Computed values

## gas-phase dissociative electron attachment e⁻ + AuMe(PF3) → Au(PF3)⁻ + CH3
PBE0-D3(BJ)//ωB97X-D3(BJ) results
remark: not checked against measurements
thermochemical onset at 0 K: 1.24 eV

## gas-phase dissociative electron attachment e⁻ + SbMe2(iPr) → SbMe2⁻ + iPr
B2GP-PLYP-D3(BJ)//ωB97X-D3(BJ) results
remark: not checked against measurements
thermochemical onset at 0 K: 1.42 eV

## the gas-phase dissociative ionization e⁻ + CF3OCF=CF2 → CF3OCFCF + F⁺ + 2 e⁻, parent molecule: perfluoro(methyl vinyl ether)
PBE0-D3(BJ)//ωB97X-D3(BJ) results
thermochemical onset at 0 K: 22.81 eV

## gas-phase ion-pair dissociation e⁻ + YCl2Br → YClBr⁺ + Cl⁻ + e⁻
r²SCAN-D4//ωB97X-D3(BJ) results
remark: not checked against measurements
thermochemical onset at 0 K: 8.25 eV

## gas-phase ion-pair formation e⁻ + YHEt2 → YHEt⁺ (rearranged) + C2H5⁻ + e⁻
r²SCAN-D4//ωB97X-D3(BJ) results
remark: not checked against measurements
thermochemical onset at 0 K: 8.58 eV

## gas-phase dissociative ionization e⁻ + Si(OMe)2(OtBu) → Si(OMe)2⁺ + OtBu + 2 e⁻
ωB97M-V//ωB97X-D3(BJ) results
remark: not checked against measurements
thermochemical onset at 0 K: 11.31 eV

## dissociative electron capture by gaseous GeCl3(NCO) to give GeCl2(NCO)⁻ and atomic chlorine
B2GP-PLYP-D3(BJ)//ωB97X-D3(BJ) results
remark: not checked against measurements
thermochemical onset at 0 K: -0.03 eV

## the gas-phase ion-pair formation e⁻ + Ni(CO)3(thf) → Ni(CO)2(thf)⁻ (as loosely held pieces) + CO⁺ + e⁻, thf: tetrahydrofuran
r²SCAN-D4//ωB97X-D3(BJ) results
remark: not checked against measurements; the double hybrid and the other functionals disagree
thermochemical onset at 0 K: 15.00 eV